At the r2SCAN level, MgCd2ZnSO3 in Pm (+1.6% uniaxial strain along [010]) (remark: without LO-TO splitting) shows a maximum zone-center phonon frequency (no LO-TO splitting) of 531 1/cm.
According to PBEsol, Ba2PtSe in R-3m, rhombohedral has a C13 of 33.25 GPa, a C33 of 60.45 GPa, a C44 of 30.51 GPa, a Voigt-Reuss-Hill Poisson ratio ν_VRH of 0.289, a speed of sound (longitudinal, polycrystalline) of 3.198 km s⁻¹ and a polycrystalline shear wave velocity of 1.743 km s⁻¹.
According to r2SCAN+D3(BJ), PF3 in Ama2, orthorhombic (2 GPa) has a min. optical phonon freq. at Γ (imag. as negative) of 60.17 1/cm.
At the HSE06 level, NaRhO2 in R3m shows a ΔHf of -1.30 eV/atom.
At the rVV10 level, SiSSe in C2/m, monoclinic (-4.5% (001) biaxial strain, out-of-plane dimension fixed) shows an elastic strain energy of 27.54 meV atom⁻¹ and a direction-averaged in-plane stress σip (positive for tension) of -4.151 GPa.
According to mTASK, Cs2LiAgThO4 in Cm, monoclinic (remark: doubtful) has a directional harmonic mean hole mass ⟨1/mh*⟩⁻¹ of 2.732 m_0.
According to PBEsol, As3AlN4 in R3m has a ΔHf of 0.19 eV/atom.
At the DD-r2SCANH level, Li2S in Pnma, orthorhombic (-0.5% isotropic strain within the (100) plane) shows a theoretical smallest valence-to-conduction band gap at the same k-point of 6.223 eV.